First-principles data

According to r2SCAN meta-GGA, orthorhombic Ti3Pt2Si3 [Cmcm] has a formation energy of -0.93 eV atom⁻¹.
At the r2SCAN meta-GGA level, cubic Cu3As [Pm-3m] shows a formation energy of 0.04 eV atom⁻¹. In the lab, Cu3As (phase not stated) shows a formation enthalpy of -2.8 kcal/mol (298 K).